First-principles data

r²SCAN+rVV10 run on Rb4HI3 [P2/c] finished: average Bader volume of Rb = 31.9 Å3, average Bader volume of H = 30.9 Å3, average Bader volume of I = 62.8 Å3
r2SCAN meta-GGA run on FeIrCuGa [F-43m] finished: average Bader volume of Fe = 10.3 Å3, average Bader volume of Ir = 19.6 Å3, average Bader volume of Cu = 11.3 Å3, average Bader volume of Ga = 11.3 Å3
r²SCAN+U run on IrCrLaO6 [P-31c] finished: average Bader volume of La = 19.2 Å3, average Bader volume of Cr = 7.3 Å3, average Bader volume of Ir = 10.9 Å3, average Bader volume of O = 13.5 Å3
r²SCAN+rVV10 run on C10H7BF2 [P2_1/c] finished: average Bader volume of C = 10.9 Å3, average Bader volume of H = 6.5 Å3, average Bader volume of B = 2.0 Å3, average Bader volume of F = 17.1 Å3